DFT-HSE06 predicts that scandium tin carbide (Sc₆Sn₂C) (Fm3̄m, no. 225) has an average volume per atom of 21 Å^3/atom.
DFT-r2SCAN predicts that Ni2Ga2Al (P-3m1) has a ρλ along the c-axis of 16.19 10⁻¹⁶ Ω m².
DFT-r2SCAN gives LaRu₂GeSi (I4mm, no. 107) a formation energy of -0.8 eV atom⁻¹.
DFT-r2SCAN gives rubidium lithium yttrium chloride (RbLi₂YCl₆) (R3̄, no. 148) (at 2 GPa) (remark: without LO-TO splitting) a highest Γ-point phonon frequency of 341 1/cm.
DFT-PBEsol predicts that Ga3AlN3As (Pm) (+2.4% biaxial strain in the (001) plane, other dimensions held) has a lowest zone-centre optic mode frequency (negative when imaginary) of 69.64 1/cm.
DFT (LDA) predicts that magnesium strontium tungsten oxide (Mg₂SrWO₆) (C2/m, no. 12) has a Debye temperature (elastic) of 452.3 K.
DFT-PBEsol gives ordered AlAs₀.₄Sb₀.₆ (I4̄m2, no. 119) a second-order elastic constant C13 of 45.40 GPa, a second-order elastic constant C33 of 86.89 GPa, a second-order elastic constant C44 of 40.66 GPa, a ν (Hill average) of 0.273, a Vickers hardness predicted by an empirical model of 4.848 GPa and a speed of sound (longitudinal, polycrystalline) of 5.026 km/s.
DFT-PBEsol predicts that ordered In₀.₂Al₀.₈P₀.₆As₀.₄ (I4̄m2, no. 119) has an average volume per atom of 22 Å^3/atom.
DFT-HSE06 gives barium lanthanum niobium oxide (Ba₂LaNbO₆) (I4/m, no. 87) a formation energy of -3.2 eV atom⁻¹.
r2SCAN+SOC predicts that intermetallic TiRh₅ (Cmmm, no. 65) has an average volume per atom of 14 Å^3/atom.
DFT (LDA) gives AlBP₂ (P4̄m2, no. 115) (at 12 GPa) (remark: doubtful: the gap is so narrow that the bands may be crossed or inverted) a computed bandgap of 0.1 eV.
B1WC predicts that cesium iron fluoride (CsFeF₆) (R3̄m, no. 166) (remark: without LO-TO splitting) has a highest Γ-point phonon frequency of 695 1/cm.
r2SCAN+rVV10 predicts that intermetallic AgCu₇ (P4/mmm, no. 123) has a DOS within ~0.2 eV of EF of 0.283 states/eV per atom.
r2SCAN+D3(BJ) gives Al4Te3S (Cm) a ρ of 3.721 g/cm3, an average nearest-neighbor distance of 2.517 Å, a lattice parameter a of 18.38 Å, a unit-cell parameter b of 3.977 Å, a lattice constant c of 6.855 Å and a lattice angle β of the conventional cell of 111.4 deg.
DFT-r2SCAN gives lithium tetraselenophosphate (I4̄2m, no. 121) a lattice parameter a of 5.927 Å, a lattice constant c of 10.49 Å, a ρ of 3.315 g/cm3 and an average nearest-neighbor distance of 2.349 Å.
DFT-PBEsol gives NaCl-type tin arsenide (at 4 GPa) an average volume per atom of 22 Å^3/atom.